{"formula": "bare (111)-oriented copper surface", "case": "ordered monolayer of the phosphonic acid C10H6F17O3P (R-PO(OH)2 → RPO3* + H2, R = 1H,1H,2H,2H-perfluorodecyl), 3.04 molecules per nm², 1 per cell", "xc": "optB88-vdW on rev-vdW-DF2 geometries", "remark": "not checked against measurements", "monolayer formation energy per molecule from the uncoated substrate and the vapor (negative values favorable) [eV]": -1.82}
{"formula": "pristine α-Al2O3(0001)", "case": "ordered monolayer of the alcohol C18H38O (R-OH → RO* + H*, R = octadecyl, H* on a surface anion), 5.11 molecules per nm², 1 per cell", "xc": "optB88-vdW on rev-vdW-DF2 geometries", "remark": "not checked against measurements", "monolayer formation energy per molecule from the uncoated substrate and the vapor (negative values favorable) [eV]": -3.71}